ordered Cs$_{1.5}$Rb$_{0.5}$AgP$_{0.5}$As$_{0.5}$ in Pm by DFT (PBEsol) → V/N 33.5 Å³/atom
ordered PbS$_{0.4}$Se$_{0.6}$ in Immm, neutral Pb monovacancy (next to 2 S and 4 Se), 30-atom supercell, referenced to the pure elements by DFT (PBEsol) → formation enthalpy 2.19 eV